Simulation summary

formula, space group, case, method, result
D019 WCo3, No. 194, -, PBEsol, density of states within about 0.2 eV of the Fermi energy 0.757 states/eV per atom; spin polarization near EF -1.81 %; largest single-site spin moment (m_max) 0.308 μ_B
TiCoPtGa, I-4m2, at 2 GPa, TM, density of states within about 0.2 eV of the Fermi energy 0.336 states/eV per atom; average Fermi velocity 2.375 10⁵ m/s
AgCuHgPbSe4, No. 82, -, BEEF-vdW, density of states within about 0.2 eV of the Fermi energy 0.326 states/eV per atom
CaAuMgSi2, No. 119, -, TPSS, density of states within about 0.2 eV of the Fermi energy 0.212 states/eV per atom
RhPt5, No. 12, uniaxially strained by +3.6% along [100], r2SCAN, "density of states within about 0.2 eV of the Fermi energy 1.803 states/eV per atom; strain-induced change in total energy 10.42 meV per atom; uniaxial stress (+ tensile, − compressive) 5.968 GPa"
ZrNiAs, No. 194, -, HSE06, density of states within about 0.2 eV of the Fermi energy 0.480 states/eV per atom; G_VRH 83.95 GPa; Hill-averaged Young's modulus 215.7 GPa; elastic tensor component C11 313.9 GPa; elastic tensor component C12 161.3 GPa; elastic tensor component C13 96.15 GPa
SrIrZn2, No. 160, "-4.5% (0001) biaxial strain, out-of-plane dimension fixed", SG4, density of states within about 0.2 eV of the Fermi energy 0.401 states/eV per atom; average Fermi velocity 4.211 10⁵ m/s; strain-induced change in total energy 70.51 meV per atom; direction-averaged in-plane stress σip (positive for tension) -11.78 GPa
Fe2CrCSn, No. 123, uniaxially strained by -3% along [001], r2SCAN+SOC, density of states within about 0.2 eV of the Fermi energy 0.728 states/eV per atom; largest single-site spin moment (m_max) 2.272 μ_B; maximum absolute local orbital moment 0.042 μ_B
ZrNb2CN2, No. 139, -, r2SCAN, density of states within about 0.2 eV of the Fermi energy 0.382 states/eV per atom; isotropically averaged Drude plasma energy 7.113 eV; in-plane Drude plasma frequency 8.257 eV; Drude plasma energy ħω_p along the c axis 3.929 eV; orientation-averaged ρλ product 7.815 10⁻¹⁶ Ω m²; product of resistivity and electron mean free path in the ab plane 5.942 10⁻¹⁶ Ω m²
α-TiPt, -, "biaxial ε∥ = +2%, (001) plane", r2SCAN+SOC, density of states within about 0.2 eV of the Fermi energy 0.899 states/eV per atom; average Fermi velocity 3.323 10⁵ m/s; strain-induced change in total energy 14.84 meV per atom; direction-averaged in-plane stress σip (positive for tension) 7.197 GPa
MgPdCuGa, No. 216, -, SCAN, density of states within about 0.2 eV of the Fermi energy 0.283 states/eV per atom; average Fermi velocity 11.39 10⁵ m/s
BaRh2P2, No. 139, -, LDA (VWN), density of states within about 0.2 eV of the Fermi energy 0.693 states/eV per atom
Pb2TiS3Se3, No. 156, -, rVV10, density of states within about 0.2 eV of the Fermi energy 0.447 states/eV per atom
ε-dititanium nitride, -, uniaxially strained by -0.75% along [110], HSE06, "density of states within about 0.2 eV of the Fermi energy 0.348 states/eV per atom; strain-induced change in total energy 0.837 meV per atom; uniaxial stress (+ tensile, − compressive) -3.067 GPa"
PdNiGe, No. 129, -, LDA, density of states within about 0.2 eV of the Fermi energy 0.170 states/eV per atom
CaScSe2, No. 123, -, PBEsol, density of states within about 0.2 eV of the Fermi energy 0.405 states/eV per atom; average Fermi velocity 5.760 10⁵ m/s; G_VRH 44.20 GPa; Hill-averaged Young's modulus 109.2 GPa; elastic tensor component C11 122.8 GPa; elastic tensor component C12 66.84 GPa